DFT results

As₂NbP₂Ta (space group Cm)
functional: DFT-PBEsol
average nearest-neighbor distance around Nb (CN = 11): 2.786 angstrom
average nearest-neighbor distance around Ta (CN = 11): 2.793 angstrom